monoclinic WMoO6 (#6) was studied in r²SCAN (remark: doubtful), where its hole mass (harmonic mean over directions) equals 1.742 m_e.
Within r²SCAN+D4, monoclinic AlCl3 (#12) is found to have a hole mass (harmonic mean over directions) of 1.574 m_e.
Within optB88-vdW, SnSiGe2O8 (Immm) is found to have a hole mass (harmonic mean over directions) of 1.385 m_e and an energy of mixing from SnGeO4 and SiGeO4 in the Cmmm structure of 37.66 meV/atom.
Within r²SCAN, monoclinic LaScTaNbO8 (#8) is found to have a hole mass (harmonic mean over directions) of 3.930 m_e.
monoclinic AlGa7P7Sb (#8) was studied in PBE, where its hole mass (harmonic mean over directions) equals 0.233 m_e and its energy of mixing from Ga8P7Sb and Al8P7Sb in the Cm structure equals 4.052 meV/atom.
Within LDA, Sn2Ge2Se3Te (Pm) (remark: doubtful: the gap is so narrow that the bands may be inverted) is found to have a hole mass (harmonic mean over directions) of 0.183 m_e.
Within PBE, Sc2Ga4YAlN8 (I-4m2) is found to have a hole mass (harmonic mean over directions) of 1.369 m_e.
Bi4SnGe3O14 (R-3m) was studied in PBE, where its hole mass (harmonic mean over directions) equals 2.468 m_e.
Within PBEsol, KLiBi2O6 (R32) (remark: doubtful: the gap is so narrow that the bands may be inverted) is found to have a hole mass (harmonic mean over directions) of 2.897 m_e.
Ge2TeSe (R3m) was studied in PBE (remark: doubtful), where its hole mass (harmonic mean over directions) equals 0.087 m_e.
triclinic Al2Ga4P3As3 (#1) was studied in PBEsol, where its hole mass (harmonic mean over directions) equals 0.192 m_e, its shear modulus (Hill average) equals 45.86 GPa, its Young's modulus (Hill average) equals 115.0 GPa, its highest zone-centre vibration of the computed cell equals 417.6 cm⁻¹, its energy of mixing from Al2PAs and Ga2PAs in the R3m structure equals 3.303 meV/atom and its Poisson's ratio (Hill average) equals 0.253.
Within vdW-DF, Pb2TiSnO6 (I4mm) is found to have a hole mass (harmonic mean over directions) of 0.801 m_e.
Within r²SCAN, rhombohedral SrZrO2 (#160) (remark: doubtful) is found to have a hole mass (harmonic mean over directions) of 1.394 m_e.
Within PBE+D3, monoclinic Li4GeSiS6 (#8) is found to have a hole mass (harmonic mean over directions) of 1.872 m_e.
Within LDA, Y5InN6 (C2/m) is found to have a hole mass (harmonic mean over directions) of 0.517 m_e.
Within PBE+D3(BJ), monoclinic Al5InGa2Te3Se5 (#6) is found to have a hole mass (harmonic mean over directions) of 0.288 m_e and an energy of mixing from In6Ga2Te3Se5 and Al6Ga2Te3Se5 in the Pm structure of -3.825 meV/atom.